Calculated properties

With r²SCAN+rVV10, we obtain for the reaction Cl* + H* → HCl(g) (recombinative desorption) at the two atoms of the upper terrace's last dimer (Si-Cl and Si-H) on otherwise H-terminated Si(001)-(2×1) with rebonded SB steps (4.73 nm² surface cell) (remark: a bare dimer is flat rather than buckled in some state) a zero-point energy difference between transition state and initial state of -0.06 eV and a difference in zero-point energy between the separated products and the reactant state (products minus reactant) of -0.08 eV.

With r²SCAN+rVV10, we obtain for the reaction O-H* + AlEt3 → O-AlEt2* + C2H6 (first ligand exchange) on silanol-terminated SiO2(101) in the α-cristobalite structure, αOH = 4.9 OH/nm² (single silanols only) (1.63 nm² surface cell) a ZPE correction to the activation barrier, relative to the adsorbed state of -0.10 eV, a zero-point vibrational contribution to the energy of the activated complex, relative to the separated reactants of -0.05 eV, a ZPE correction to the adsorption energy of the unreacted adsorbed state of 0.05 eV and a zero-point energy correction to the reaction energy from the separated reactants to the separated products of 0.03 eV.

Calculations on the reaction Si2H6(g) → SiH3* + SiH3* (dissociative adsorption) at the two atoms of one dimer (bare Si and bare Si) on H-terminated Si(001)-(2×1) apart from the reaction site, with one Ge atom in the nearest equivalent top-layer site not bonded to the reaction site (2.36 nm² surface cell) with r²SCAN+rVV10 yield a ZPE correction to the activation barrier, relative to the adsorbed state of 0.02 eV, a zero-point vibrational contribution to the energy of the activated complex, relative to the separated reactants of 0.03 eV, a ZPE correction to the adsorption energy of the unreacted adsorbed state of 0.02 eV and a change in the product's energy relative to the separated reactants on including ZPE of 0.05 eV.